With r2SCAN on HSE06 geometries, we obtain for the complex formed by a N vacancy defect and a C dopant on a B site (Vac(N)–C(B)) in c-BN (charge +1, spin 1/2, about C3v symmetry, nucleus: N with 4 B at 1.52 to 1.57 Å, 4.09 Å from the atom with the most spin, mean of 3 alike) a ¹⁴N nuclear quadrupole coupling constant of 0.28 MHz and a net spin within the atom's Voronoi cell of 0.015 electrons. Calculations on the complex formed by an interstitial F atom and a Fe dopant on a Ga site (Fᵢ–Fe(Ga)) in GaN (charge -1, spin 5/2, about Cs symmetry, nucleus: N with 3 Ga at 1.94 to 1.95 Å and 1 Fe at 1.98 Å, 1.98 Å from the atom with the most spin) with r2SCAN on HSE06 geometries yield a ¹⁴N nuclear quadrupole coupling constant of -1.12 MHz and a net spin within the atom's Voronoi cell of 0.142 electrons.